First-principles data

NaV$_{2}$O$_{5}$ [Cmcm]; GGA-PBEsol; total magnetic moment per atom 0.1 μ_B/atom
Ba2NaRuO6 [Fm-3m]; r2SCAN meta-GGA; total magnetic moment per atom 0.1 μ_B/atom
cerium tritelluride, atomically thin sheet; MS2 (remark: doubtful); total magnetic moment per atom 0.2 μ_B/atom
CrNbS4 [Cmmm], -2.25% biaxial strain in the (001) plane; GGA-PBEsol; total magnetic moment per atom 0.4 μ_B/atom